(100)-oriented MgZn$_{2}$S$_{3}$ surface (#119), thickness t = 5.8 Å
functional: HSE06@PBE
calculated band gap: 3.64 eV

Hf3Se2 (I4/mmm), sheet, 3 layers
functional: HSE03
remark: doubtful
work function: 3.89 eV

VZn$_{2}$Ga (#123), point defect Zn$_\text{Ga}^{0}$, 32-atom host supercell, chemical potentials taken from the elemental phases
functional: GGA-PBEsol
formation energy: 0.20 eV

Mn$_{3}$Fe$_{6}$CoNi$_{5}$ (#8)
functional: r²SCAN
density of states within about 0.4 eV of the Fermi level: 0.772 states/eV per atom
spin polarisation near the Fermi level: -54.58 %
largest spin moment on one atom: 3.405 μB